With r2SCAN, we obtain for Ta4NbGa3 [No. 139] an average DOS within approximately ±0.2 eV of the Fermi level of 0.454 states/eV per atom.